Computed values

compound  space group  case  method  result  measured
Lu2ZrInO  P4/mmm  -  DFT-PBEsol  lowest optical phonon frequency at Γ (imaginary shown as negative) 110.9 cm-1  -
LiZn2GaAl  I-4m2  -  DFT-PBEsol  lowest optical phonon frequency at Γ (imaginary shown as negative) 95.06 cm-1  -
ordered Mg0.75Hg0.25S  P-43m  -  DFT-PBEsol  lowest optical phonon frequency at Γ (imaginary shown as negative) 53.17 cm-1; average ε_∞ 5.180; direction-averaged n(0) 2.276; extraordinary minus ordinary refractive index 0.000  -
Mo2CrMn3  R-3m  under biaxial strain of +1% in the (0001) plane  MACE-MPA-0 (machine-learned potential)  lowest optical phonon frequency at Γ (imaginary shown as negative) 45.91 cm-1  -
RbRaF6  Pm-3  +2% uniaxial strain parallel to [001]  PET-MAD-S 1.6 (machine-learned potential)  lowest optical phonon frequency at Γ (imaginary shown as negative) 95.11 cm-1  -
HfPtPdCu  I-4m2  -  PET-OMAD-S (machine-learned potential)  lowest optical phonon frequency at Γ (imaginary shown as negative) 121.2 cm-1  -
chalcopyrite CuAlS2  -  +1% uniaxial strain parallel to [001]  DFT-r2SCAN  lowest optical phonon frequency at Γ (imaginary shown as negative) 82.96 cm-1; average ε_∞ 6.002; direction-averaged n(0) 2.450; extraordinary minus ordinary refractive index -0.008  unstrained CuAlS2 (chalcopyrite, I-42d): refractive index 2.4
rutile-type ZrO2  -  -  PET-OMat-S (machine-learned potential)  lowest optical phonon frequency at Γ (imaginary shown as negative) 72.14 cm-1; directionally averaged lattice thermal conductivity κ_L at 300 K 13.38 W m⁻¹ K⁻¹; in-plane (⊥ c) lattice thermal conductivity at 300 K 11.65 W m⁻¹ K⁻¹; phonon thermal conductivity along the c-axis at 300 K 16.83 W m⁻¹ K⁻¹; isotropic average of the lattice thermal conductivity tensor at 300 K in the absence of isotopic disorder 13.54 W m⁻¹ K⁻¹  ZrO2 (cubic, Fm-3m): thermal conductivity 2 W/(m K) (ceramic), thermal conductivity 2.09 W/(m K) (ceramic, approximate); ZrO2 (phase not stated): thermal conductivity 1.97 W/(m K) (crucible material)
W5TiAl2  P-4m2  -  PET-OMAD-S (machine-learned potential)  lowest optical phonon frequency at Γ (imaginary shown as negative) 105.0 cm-1  -
Mg2ZrIn  P4/mmm  -  DFT-HSE06  lowest optical phonon frequency at Γ (imaginary shown as negative) 83.77 cm-1  -
AuBi  Cmcm  -  vdW-DF  lowest optical phonon frequency at Γ (imaginary shown as negative) 38.76 cm-1  -
Mg3Se2Te  Imm2  -  DFT (LDA)  lowest optical phonon frequency at Γ (imaginary shown as negative) 56.04 cm-1  -
CsCl2  C2/m  -  HISS  lowest optical phonon frequency at Γ (imaginary shown as negative) 23.37 cm-1  -
HfV2WO10  P4  -  DFT-HSE06  lowest optical phonon frequency at Γ (imaginary shown as negative) 49.00 cm-1  -
In2Ga4AlSb7  Imm2  -  DFT-PBEsol  lowest optical phonon frequency at Γ (imaginary shown as negative) 30.20 cm-1  -
RuZn2Al6  P-62m  -  DFT-PBEsol  lowest optical phonon frequency at Γ (imaginary shown as negative) 77.87 cm-1  -
BiNbO4  Pbcn  at the lattice parameters of BiVO4  DFT-r2SCAN  lowest optical phonon frequency at Γ (imaginary shown as negative) -67.48 cm-1; average ε_∞ 5.893; direction-averaged n(0) 2.428  -
TiRhPdAg  Pmmm  -  optPBE-vdW  lowest optical phonon frequency at Γ (imaginary shown as negative) 79.39 cm-1  -
TiVSi  P4/nmm  +2% uniaxial strain parallel to [100]  MACE-MPA-0 (machine-learned potential)  lowest optical phonon frequency at Γ (imaginary shown as negative) 153.1 cm-1  -
SrNiTeO6  P312  (0001)-plane biaxial strain: +3.6%, cell clamped out of plane  DFT-PBEsol  lowest optical phonon frequency at Γ (imaginary shown as negative) 105.1 cm-1  -
Ta2Se3  P21/m  -2.4% biaxial strain in the (100) plane  DFT-PBEsol  lowest optical phonon frequency at Γ (imaginary shown as negative) 83.14 cm-1  -
YRuPdSi2  I-4m2  -  DFT-PBEsol  lowest optical phonon frequency at Γ (imaginary shown as negative) 133.9 cm-1; phonon-limited in-plane resistivity ρ_ab at 300 K 26.37 μΩ·cm; phonon resistivity ρ_ph parallel to c at T = 300 K 13.11 μΩ·cm; λ_e-ph 0.308; 300 K electron mean free path 8.803 nm  -
RbCs4AuP2  R-3m  -  DFT-PBEsol  lowest optical phonon frequency at Γ (imaginary shown as negative) 30.08 cm-1  -
C2INO  P-1  -  r2SCAN+D3(BJ)  lowest optical phonon frequency at Γ (imaginary shown as negative) 31.94 cm-1  -